Calculated properties

| Formula | Symmetry | Functional | Theoretical band-gap energy [eV] |
|---|---|---|---|
| V4Co11Si5 | I4/m | DFT (r2SCAN) | 0.00 |